First-principles data

Crystal  Symmetry  Case  Theory  Remark  Result  observed
FePt3  P4/mmm  Cr substituting for Pt (site 2 of 2), 1 in 24  r2SCAN  -  largest on-site spin moment 3.611 Bohr magnetons  -
CsFeS2O8  P-3  -  r²SCAN+rVV10  not the ground state  largest on-site spin moment 4.120 Bohr magnetons  -
fergusonite GdNbO4  -  -  PBEsol+U  -  largest on-site spin moment 6.847 Bohr magnetons  -
MoF5  C2/c  -  rVV10  -  largest on-site spin moment 0.578 Bohr magnetons  -
Ba2HfO4  I4/mmm  vanadium dopant on a Hf site, 1 out of 5  PBEsol  -  largest on-site spin moment 0.900 Bohr magnetons  -
YSeF  P-6m2  As substituting for Se, 5.56% As  r2SCAN  doubtful  largest on-site spin moment 0.479 Bohr magnetons  -
Ag2RuBr6  -  2D form  r2SCAN  -  largest on-site spin moment 1.220 Bohr magnetons  -
KScRu2O6 (100)  Imm2  d_slab = 5.6 Å  PBEsol  -  largest on-site spin moment 0.000 Bohr magnetons  -
CaV2O5  Pmmn  -  r²SCAN+rVV10  -  largest on-site spin moment 0.767 Bohr magnetons  -
PuOCl (100)  P4/nmm  d_slab = 3.9 Å  r2SCAN  -  largest on-site spin moment 4.988 Bohr magnetons  -
Ca5As4P4  C2/m  Sn substituting for As, 1 in 8  r²SCAN50  -  largest on-site spin moment 0.206 Bohr magnetons  -
Ba4PdP2  I-42d  Co dopant on a Pd site (Co_Pd), 1 out of 4  DD-RSH-CAM  -  largest on-site spin moment 2.075 Bohr magnetons  -
orthorhombic BeSiN2  Pna21  Sb substituting for Be, 1 in 8  r²SCAN+D3(BJ)  doubtful: differences from other cells or methods may come from unequal k-meshes, smearings or other settings  largest on-site spin moment 0.177 Bohr magnetons  -
Y2NiF8 (110)  C2/m  d_slab = 11.0 Å  SOGGA  -  largest on-site spin moment 1.690 Bohr magnetons  -
Bi2CuO4  P4/ncc  -  TASK  not the ground state  largest on-site spin moment 0.596 Bohr magnetons  ordered moment 0.63 μB (for Cu, very low temperature)
CoOsF6 (11-20)  R-3  d_slab = 13.0 Å  HSE06  -  largest on-site spin moment 2.732 Bohr magnetons  -
K8Sc4In4PO15  Cm  -  PBEsol  -  largest on-site spin moment 0.437 Bohr magnetons  -
Cs4RhO4 (100)  I4/m  d_slab = 17.2 Å  SCAN+rVV10  not the ground state  largest on-site spin moment 1.631 Bohr magnetons  -
Mg4NiO5  C2/m  (100) surface, 17.1 Å film  PBEsol  -  largest on-site spin moment 1.548 Bohr magnetons  -
scheelite-type UGeO4 (001)  -  d_slab = 5.5 Å  r2SCAN  doubtful: the cell isn't fully relaxed  largest on-site spin moment 2.006 Bohr magnetons  -
TiMnO4  P21/c  -  PBEsol  -  largest on-site spin moment 2.359 Bohr magnetons  -
Cs4RuO4  C2/m  -  HSE06  -  largest on-site spin moment 1.153 Bohr magnetons  -
FrCoF3  P63/mmc  -  r2SCAN  -  largest on-site spin moment 2.673 Bohr magnetons  -
VAl4O7  Cmcm  -  PBEsol  -  largest on-site spin moment 2.275 Bohr magnetons  -
AgCrTiS4  P2  -  r2SCAN  -  largest on-site spin moment 2.833 Bohr magnetons  -
MnAuO3 (100)  P21/m  d_slab = 13.3 Å  PBEsol  not the ground state  largest on-site spin moment 3.162 Bohr magnetons  -
LaCoNiP2 (100)  I-4m2  d_slab = 5.7 Å  r²SCAN+rVV10  doubtful  largest on-site spin moment 0.378 Bohr magnetons  -
Mg2IrInO6  R3  -  vdW-DF-cx  not the ground state  largest on-site spin moment 1.110 Bohr magnetons  -
La2FeCoO6 (11-20)  R-3  d_slab = 10.9 Å  r²SCAN+rVV10  -  largest on-site spin moment 3.854 Bohr magnetons  -
SrLa2O4  Cmcm  Ba dopant on a La site (Ba_La), x_Ba = 12.5%  PBEsol+D3  doubtful: the cells may differ in a second way, such as a distortion that only some of them made, so their differences needn't come from the stated change  largest on-site spin moment 0.193 Bohr magnetons  -
LiLa2FeO6  R-3  -  PBEsol+SOC  not the ground state  largest on-site spin moment 2.291 Bohr magnetons; maximum absolute local orbital moment 0.001 Bohr magnetons  -
CrAsSe  Pca21  -  PBEsol  -  largest on-site spin moment 2.857 Bohr magnetons  -